LAK run on AlSb, (11-20)-oriented film, film thickness ~11 Å finished: calculated minimum direct energy gap = 1.736 eV
LDA run on Pd3In (Pm-3m), (111) surface, 9.1 Å film finished: mean distance to the closest neighbouring atom = 2.744 Å, slab thickness between the outermost nuclei = 6.902 Å, shortest interatomic contact = 2.737 Å
PBEsol run on Ni2ZnCu (Fm-3m) finished: average vF = 6.048 10⁵ m/s
PET-OMAD-S (machine-learned potential) run on AuBe5-type LuCu₅, Pt-on-Cu substitution (PtCu) (6-fold site), 1 of 20 replaced finished: substitution energy = -1.20 eV
PBE run on monoclinic In₂Ge₂O₇(110) surface, 16.0-Å-thick slab finished: mean distance to the closest neighbouring atom = 1.852 Å, slab thickness between the outermost nuclei = 15.27 Å, shortest interatomic contact = 1.752 Å
PBEsol run on cubic ordered Ta₀.₂₅Nb₀.₇₅ (Fm-3m) finished: volume per atom = 17.6 Å^3/atom
HSE06@PBE run on pyrite-type PtP₂(001) surface, 11.4-Å-thick slab (remark: doubtful: the step to a band edge, which was taken from another method's bands, may not hold here) finished: calculated bandgap energy = 0.39 eV
PBE+rVV10L run on orthorhombic TiSnS₄(110) surface (Imma), 7.6-Å-thick slab (remark: doubtful: it includes the strain energy of another functional's geometry) finished: surface energy per unit area = 0.41 J/m2
SCAN run on hexagonal Ba₃ZrRu₂O₉ (P6₃/mmc) finished: electronic DOS in a window of about ±0.4 eV centered on the Fermi energy = 0.424 states/eV per atom
PBE+D3(BJ) run on TaTe2 (P63/mmc), sheet, 2 layers finished: electronic DOS in a window of about ±0.2 eV centered on the Fermi energy = 0.889 states/eV per atom
PET-OMat-S (machine-learned potential) run on La2Ni4Si3Ge (Amm2) finished: polycrystalline shear modulus in the Voigt-Reuss-Hill approximation = 52.39 GPa, Hill-averaged Young's modulus = 136.1 GPa, highest phonon frequency at q = 0 for the cell used in the calculation = 327.4 cm-1, mixing energy relative to LaNi₂Ge₂ and LaNi₂Si₂ in the I4/mmm structure = -2.809 meV per atom, Poisson's ratio (Voigt–Reuss–Hill average) = 0.299, longitudinal sound velocity vl (polycrystalline) = 5.229 km s⁻¹
PBEsol run on rhombohedral MgSnAs₂ (R3m) finished: volume per atom = 27.6 Å^3/atom
r2SCAN run on Li2AgIn (F-43m), (110) surface, 9.2 Å film finished: workfunction = 3.94 eV
PBE run on cubic CoCuAl(110) surface (F-43m), 3.9-Å-thick slab finished: electronic DOS in a window of about ±0.2 eV centered on the Fermi energy = 0.965 states/eV per atom, spin polarization near the Fermi level = -46.91 %, largest on-site spin moment = 1.088 μ_B
PET-OMat-S (machine-learned potential) run on cubic ordered Sn₀.₃₇₅Si₀.₆₂₅ (P-43m), neutral Li in an interstitial position (Liᵢ), Sn-rich limit, 32-atom supercell finished: defect formation energy = -0.16 eV
HSE06@PBE run on MgTe (F-43m), (110) surface, 9.2 Å film finished: ionization potential = 6.34 eV